We ran r²SCAN on Hf2ZrO6(131) (Pca21, orthorhombic) and found that its specific surface energy is 1.43 J/m^2. We ran r²SCAN on Cs2NaGaF6(111) (Fm-3m, cubic) (another cut of the same face) (remark: perhaps lowered by a distortion) and found that its specific surface energy is 0.79 J/m^2. When the (111) surface of K3NaSn2Se (Fd-3m) is calculated with r²SCAN+rVV10 (remark: may be polar), the specific surface energy is 0.34 J/m^2. When KEr2CuS4(131) (Cmcm, orthorhombic) is calculated with r²SCAN, the specific surface energy is 0.64 J/m^2. When K2TaNbO6(101) (P4mm, tetragonal) is calculated with r²SCAN, the specific surface energy is 1.02 J/m^2. We ran r²SCAN on Mg2CdAs2(210) (Pmma, orthorhombic) (remark: may be polar) and found that its specific surface energy is 0.72 J/m^2. We ran r²SCAN+rVV10 on the (310) surface of Cs2NaCaH5 (I4mm) and found that its specific surface energy is 0.33 J/m^2. When CaAl3(21-30) (P63/mmc, hexagonal) is calculated with r²SCAN (remark: perhaps lowered by a distortion), the specific surface energy is 0.79 J/m^2. When Gd2NH(10-14) (R-3m, rhombohedral) is calculated with r²SCAN, the specific surface energy is 0.91 J/m^2. We ran r²SCAN on rock-salt MnN(100) (Fm-3m, cubic) and found that its specific surface energy is 0.98 J/m^2. We ran r²SCAN+rVV10 on Na2ScInS4(111) (P2/m, monoclinic) and found that its specific surface energy is 0.53 J/m^2. We ran r²SCAN on Rh2ZnTe(110) (I4/mmm, tetragonal) and found that its specific surface energy is 0.32 J/m^2. When Sc2AsP(10-14) (R-3m, rhombohedral) is calculated with r²SCAN, the specific surface energy is 0.78 J/m^2. When the (010) surface of Cd30SnSe22S10 (Cm) is calculated with r²SCAN+rVV10, the specific surface energy is 0.51 J/m^2. When Ba4Ag3Si20(11-23) (R3c, rhombohedral) is calculated with r²SCAN, the specific surface energy is 0.90 J/m^2. We ran r²SCAN on the (10-1) surface of Pr4Cu2Te3 (C2/m) and found that its specific surface energy is 0.61 J/m^2. When Bi2Mg16Cd7Te23(1-11) (P1, triclinic) is calculated with r²SCAN, the specific surface energy is 0.46 J/m^2. When SbTe3(11-21) (P-3m1, trigonal) is calculated with r²SCAN+rVV10, the specific surface energy is 0.29 J/m^2. When RhSnSb(110) (F-43m, cubic) is calculated with r²SCAN, the specific surface energy is 0.62 J/m^2. We ran r²SCAN+rVV10 on CaY3ZnGaSe8(101) (Pmn21, orthorhombic) and found that its specific surface energy is 0.66 J/m^2. We ran GGA-PBEsol on LaNi2Ir3(10-11) (P6/mmm, hexagonal) (spin-restricted) and found that its specific surface energy is 2.36 J/m^2. When Sc2SnO5(101) (Pnnm, orthorhombic) is calculated with r²SCAN, the specific surface energy is 0.95 J/m^2. When the (2-1-13) surface of Mg3Ti4Co4Cu3Sb7 (R3) (no spin) is calculated with r²SCAN (remark: may be polar), the specific surface energy is 1.38 J/m^2. When Mn6TiO8(100) (Fm-3m, cubic) is calculated with r²SCAN, the specific surface energy is 0.78 J/m^2. When Ti3ON(10-11) (R3c, rhombohedral) is calculated with r²SCAN+rVV10, the specific surface energy is 2.52 J/m^2. When the (10-11) face of stumpflite (PtSb) is calculated with r²SCAN, the specific surface energy is 0.70 J/m^2. We ran r²SCAN+rVV10 on MgInSnAs3(015) (Imm2, orthorhombic) and found that its specific surface energy is 0.75 J/m^2. We ran r²SCAN+rVV10 on GaSCl(0001) (R3m, rhombohedral) (remark: may be polar) and found that its specific surface energy is 0.20 J/m^2. When the (4-3-11) surface of LiAlZr6I12 (R-3) is calculated with r²SCAN+rVV10, the specific surface energy is 0.32 J/m^2. We ran r²SCAN on Ni5As3(001) (C2/c, monoclinic) (spin-restricted) and found that its specific surface energy is 0.80 J/m^2. We ran r²SCAN+U on corundum-type Co2O3(01-12) (spin-restricted) and found that its specific surface energy is 1.86 J/m^2. When Zr5Pt2In4(110) (Pnma, orthorhombic) is calculated with r²SCAN, the specific surface energy is 1.68 J/m^2.